Simulation summary

Co2Fe2Mn in P-1, triclinic
functional: DFT-PBEsol
average bond length from Co to its 8 closest atoms: 2.423 Å